DFT results

We ran r2SCAN+rVV10 shifted to the HSE06 gap on Na2TlAsBr6 [R3] and found that its RI at 589 nm (polarization ⊥ c) is 2.31 and its nc(589 nm) is 2.33.